Computed values

monoclinic Rb2Si2Se5 (C2/c), -3.6% biaxial strain in the (001) plane, other dimensions held / DFT (PBEsol) / ΔE vs. the undeformed cell 7.346 meV atom⁻¹ / avg. in-plane stress (+ = tension) -1.139 GPa
WCrNi (Imma), -1% biaxial strain in the (010) plane / r2SCAN meta-GGA (remark: doubtful) / ΔE vs. the undeformed cell 3.330 meV atom⁻¹
scheelite SrWO4 (I41/a), -3.6% biaxial strain in the (110) plane, other dimensions held / PET-OMAD-S (machine-learned potential) / ΔE vs. the undeformed cell 20.39 meV atom⁻¹ / avg. in-plane stress (+ = tension) -6.759 GPa
tetragonal tungsten trioxide (WO3) (P4/nmm), +1.5% shear strain between [001] and [100] / AM05 / ΔE vs. the undeformed cell 0.591 meV atom⁻¹ / stress in shear 0.896 GPa
hexagonal dihafnium sulfide (Hf2S) (P6_3/mmc), +2.25% shear strain between [0001] and [11-20] / SOGGA / ΔE vs. the undeformed cell 3.198 meV atom⁻¹ / stress in shear 2.426 GPa
tetragonal SrMg6Al2 (P4/mmm), +1.5% biaxial strain in the (001) plane / PET-OMAD-S (machine-learned potential) / ΔE vs. the undeformed cell 0.805 meV atom⁻¹ / avg. in-plane stress (+ = tension) 0.339 GPa
trigonal CsInBiH (P3m1), +2% biaxial strain in the (0001) plane / BLYP / ΔE vs. the undeformed cell 3.733 meV atom⁻¹ / avg. in-plane stress (+ = tension) 0.772 GPa
tetragonal CoPt6In (P4/mmm), -1% biaxial strain in the (001) plane / MACE-MPA-0 (machine-learned potential) (remark: not the ground state) / ΔE vs. the undeformed cell 2.211 meV atom⁻¹ / avg. in-plane stress (+ = tension) -2.337 GPa
C40 vanadium disilicide, +1% uniaxial strain along [0001] / PET-OMat-S (machine-learned potential) / ΔE vs. the undeformed cell 1.471 meV atom⁻¹ / σ (uniaxial, tension positive) 3.611 GPa
stannite Cu2HgSnSe4, -2% biaxial strain in the (001) plane / PET-OMat-S (machine-learned potential) / ΔE vs. the undeformed cell 3.389 meV atom⁻¹ / avg. in-plane stress (+ = tension) -1.143 GPa
δ-Pd2Al3 (P-3m1), +2% uniaxial strain along [1-100] / MEAM (force field) / ΔE vs. the undeformed cell 1.639 meV atom⁻¹ / σ (uniaxial, tension positive) 1.760 GPa
orthorhombic barium cuprate (BaCuO2) (Cmmm), -0.8% uniaxial strain along [010] / PET-MAD-S 1.6 (machine-learned potential) / ΔE vs. the undeformed cell 0.652 meV atom⁻¹ / σ (uniaxial, tension positive) -1.730 GPa
rhombohedral Ga3In4As4Sb3 (R3m), +2% biaxial strain in the (0001) plane / MACE-MPA-0 (machine-learned potential) / ΔE vs. the undeformed cell 7.263 meV atom⁻¹ / avg. in-plane stress (+ = tension) 1.906 GPa
CoCu11 (C2/m), +4.5% biaxial strain in the (010) plane, other dimensions held / SevenNet-0 (machine-learned potential) / ΔE vs. the undeformed cell 39.21 meV atom⁻¹ / avg. in-plane stress (+ = tension) 10.43 GPa
rhombohedral Sb4MnSe8 (R-3m), +0.8% biaxial strain in the (0001) plane / SevenNet-l3i5 (machine-learned potential) / ΔE vs. the undeformed cell 0.679 meV atom⁻¹ / avg. in-plane stress (+ = tension) 0.494 GPa
rhombohedral Mn2Ni3 (R-3m), -1.2% biaxial strain in the (10-10) plane / PET-OMat-S (machine-learned potential) / ΔE vs. the undeformed cell 3.809 meV atom⁻¹ / avg. in-plane stress (+ = tension) -4.768 GPa
trigonal PbGeSeO6 (P312), +1.5% uniaxial strain along [0001], other dimensions held / DFT-LDA / ΔE vs. the undeformed cell 1.039 meV atom⁻¹ / σ (uniaxial, tension positive) 2.235 GPa
Rb2CaSe2O8 (R-3m), -0.75% biaxial strain in the (0001) plane / PET-OMat-S (machine-learned potential) / ΔE vs. the undeformed cell 0.455 meV atom⁻¹ / avg. in-plane stress (+ = tension) -0.596 GPa
InVO4 (Cmcm), +2% biaxial strain in the (001) plane / PET-MAD-S 1.6 (machine-learned potential) / ΔE vs. the undeformed cell 6.009 meV atom⁻¹ / avg. in-plane stress (+ = tension) 3.500 GPa
tetragonal CrCoPt2 (P4/mmm), +3% biaxial strain in the (001) plane / MACE-MPA-0 (machine-learned potential) / ΔE vs. the undeformed cell 23.31 meV atom⁻¹ / avg. in-plane stress (+ = tension) 8.092 GPa
orthorhombic La2Cu2O5 (Pbam), +2.4% biaxial strain in the (001) plane / MACE-MPA-0 (machine-learned potential) / ΔE vs. the undeformed cell 8.286 meV atom⁻¹ / avg. in-plane stress (+ = tension) 4.162 GPa
monoclinic Mo4W5 (C2/m), -2% biaxial strain in the (001) plane / PET-MAD-S 1.6 (machine-learned potential) / ΔE vs. the undeformed cell 16.32 meV atom⁻¹ / avg. in-plane stress (+ = tension) -8.376 GPa
cubic double perovskite strontium aluminum niobate, +2.4% uniaxial strain along [111] / r2SCAN meta-GGA / ΔE vs. the undeformed cell 6.406 meV atom⁻¹ / σ (uniaxial, tension positive) 7.184 GPa
rhombohedral Hg7Se5Te2 (R3m), -1.5% biaxial strain in the (0001) plane / PET-OMAD-S+D3(BJ) (machine-learned potential) / ΔE vs. the undeformed cell 3.086 meV atom⁻¹ / avg. in-plane stress (+ = tension) -1.115 GPa